{"compound": "a shorted capacitor of wurtzite Al0.67Sc0.33N (0001) between Mo(110) electrodes", "system": "8 cation planes thick, ordered alloy with zigzag chains of the rarer cation, bcc Mo strained to fit the film, abrupt single-domain model, with 2/3 N added for each outermost cation at its top interface, polarized toward the top interface", "method": "HSE06 band edges on the r2SCAN+rVV10 line-up", "remark": "this method missed its lab check", "φ_Bn at the interface where P points from the electrode into the film [eV]": 1.40, "electron injection barrier at the electrode to which the polarization points [eV]": 1.98, "Φ_p (P pointing away from the interface) [eV]": 2.87, "depth of the valence-band maximum below the electrode Fermi level (P toward the interface) [eV]": 2.30}
{"compound": "SrRuO3/t-BaTiO3 (P4mm)/SrRuO3 (001) junction with RuO2-terminated electrodes at zero bias (short circuit)", "system": "17 cation planes thick, ending in BaO, cubic perovskite SrRuO3 strained to fit the film, abrupt single-domain model, with La in place of all the outermost cations at its top interface, polarized away from the top interface", "method": "HSE06 band edges on the r2SCAN+rVV10 line-up", "remark": "this method missed its lab check; sensitive to spin; a band edge is near the Fermi level in r2SCAN+rVV10, so carriers may spill into the film", "φ_Bn at the interface where P points from the electrode into the film [eV]": 0.77, "electron injection barrier at the electrode to which the polarization points [eV]": 0.54, "Φ_p (P pointing away from the interface) [eV]": 2.56, "depth of the valence-band maximum below the electrode Fermi level (P toward the interface) [eV]": 2.79}
{"compound": "a shorted capacitor of wurtzite ZnO (0001) between N-ended NbN(111) electrodes", "system": "8 cation planes thick, rock-salt NbN strained to fit the film, abrupt single-domain model", "method": "PBEsol with a finer k-mesh on r2SCAN+rVV10 geometries", "remark": "the same calculation in HSE06 missed its lab check; an electrode reconstructed; sensitive to the k-mesh; carriers spilled into the film in r2SCAN+rVV10, so barriers and fields reflect a pinned band edge, not the interface", "φ_Bn at the interface where P points from the electrode into the film [eV]": -0.72, "electron injection barrier at the electrode to which the polarization points [eV]": -0.17, "Φ_p (P pointing away from the interface) [eV]": 1.42, "depth of the valence-band maximum below the electrode Fermi level (P toward the interface) [eV]": 0.88}
{"compound": "short-circuited metal-insulator-metal stack (metal: Al(111), insulator: wurtzite Al0.67Sc0.33N(0001))", "system": "sharp-interface monodomain model, 8 cation planes, ordered supercell with zigzag minority-cation chains, Al (fcc, Fm-3m) strained to the film's in-plane cell", "method": "RPBE on r2SCAN+rVV10 geometries", "remark": "the same calculation in HSE06 missed its lab check; an electrode reconstructed", "φ_Bn at the interface where P points from the electrode into the film [eV]": 0.85, "electron injection barrier at the electrode to which the polarization points [eV]": 0.99, "Φ_p (P pointing away from the interface) [eV]": 2.16, "depth of the valence-band maximum below the electrode Fermi level (P toward the interface) [eV]": 2.02}
{"compound": "zero-bias MIM junction of FE Hf0.5Zr0.5O2(111) (Pca2_1) with Ru(0001) on both sides", "system": "6 cation planes thick, ordered alloy, hcp Ru strained to fit the film, abrupt single-domain model, polarization counted from cubic fluorite, with Ta in place of all the outermost cations and 1/2 O added for each outermost cation at its top interface, polarized toward the top interface", "method": "TASK on r2SCAN+rVV10 geometries", "remark": "the same calculation in HSE06 missed its lab check; the film became distorted at an interface", "φ_Bn at the interface where P points from the electrode into the film [eV]": 2.07, "electron injection barrier at the electrode to which the polarization points [eV]": 1.51, "Φ_p (P pointing away from the interface) [eV]": 3.23, "depth of the valence-band maximum below the electrode Fermi level (P toward the interface) [eV]": 3.80}
{"compound": "MFM capacitor at 0 V (ferroelectric: Pca21 Hf0.5Zr0.5O2 (111), both electrodes: N-terminated VN (111))", "system": "d = 6 cation planes, ordered cation sublattice, B1-phase VN strained to be commensurate with the film, one domain, abrupt junctions, P referred to the cubic fluorite parent phase", "method": "spin-polarized r2SCAN+rVV10 on geometries relaxed without spin", "remark": "the same calculation in HSE06 missed its lab check; the electrode is strained by up to 6.9%; an electrode reconstructed", "φ_Bn at the interface where P points from the electrode into the film [eV]": 1.68, "electron injection barrier at the electrode to which the polarization points [eV]": 1.52, "Φ_p (P pointing away from the interface) [eV]": 2.90, "depth of the valence-band maximum below the electrode Fermi level (P toward the interface) [eV]": 3.06}
{"compound": "a shorted capacitor of tetragonal (P4mm) PbZr0.5Ti0.5O3 (001) between SrO-ended SrIrO3(001) electrodes", "system": "17 cation planes thick, ending in (Zr,Ti)O2, ordered alloy, cubic perovskite SrIrO3 strained to fit the film, abrupt single-domain model", "method": "LDA on r2SCAN+rVV10 geometries", "remark": "the same calculation in HSE06 missed its lab check; sensitive to spin; a band edge is near the Fermi level in r2SCAN+rVV10, so carriers may spill into the film", "φ_Bn at the interface where P points from the electrode into the film [eV]": 1.84, "electron injection barrier at the electrode to which the polarization points [eV]": -0.08, "Φ_p (P pointing away from the interface) [eV]": 0.54, "depth of the valence-band maximum below the electrode Fermi level (P toward the interface) [eV]": 2.45}
{"compound": "a shorted capacitor of polar (Pca21) ZrO2 (001) between Pd(111) electrodes", "system": "8 cation planes thick, fcc Pd strained to fit the film, abrupt single-domain model, polarization counted from cubic fluorite", "method": "LDA on r2SCAN+rVV10 geometries", "remark": "the same calculation in HSE06 missed its lab check; the electrode is strained by up to 5.9%", "φ_Bn at the interface where P points from the electrode into the film [eV]": 1.97, "electron injection barrier at the electrode to which the polarization points [eV]": 2.27, "Φ_p (P pointing away from the interface) [eV]": 1.82, "depth of the valence-band maximum below the electrode Fermi level (P toward the interface) [eV]": 1.52}